First-principles data

At the RPBE level, fcc Cu bicrystal with an asymmetric 52.2° Σ75 boundary (3 4̄ 0)∥(2 1̄1 10) and interstitial H at the boundary (site ranked 107 of 151 from the most stable by a learned potential, 1.04 solute atoms per nm²) (remark: not checked against measurements; may depend on the cell's size) shows a segregation energy relative to the most stable bulk Cu site (negative = bound) of 0.01 eV.